compound	space group	theory	remark	shortest interatomic distance d_min [Å]
Ba4PdAu	C2/c	r²SCAN	-	3.121
monoclinic BaAgSbSe3	P21/m	GGA-PBEsol	-	2.680
monoclinic Sn6SSe5	C2/m	r²SCAN	-	2.925
monoclinic IrTe5	C2/m	r²SCAN	-	2.674
monoclinic CaV2O6	C2/c	HSE	-	1.620
NaAlSe2	C2/c	HSE	-	2.396
SrCoGe2O6	C2/c	HSE	-	1.717
Si2CGe	C2	r²SCAN	-	1.928
monoclinic ZrHgS2	C2/c	GGA-PBEsol	-	2.543
monoclinic Pb4SnSSe4	C2/m	HSE	-	3.004
monoclinic W6Mo	C2/m	r²SCAN	-	2.742
RuInO4	P2/c	HSE	not the ground state	1.868
monoclinic K2VBr6	C2/m	HSE	-	2.433
monoclinic TiWSi4	C2/m	r²SCAN	-	2.388
monoclinic GaAlTe3	Cc	HSE	-	2.551
monoclinic SrLa2SnO6	P21/c	HSE	-	2.028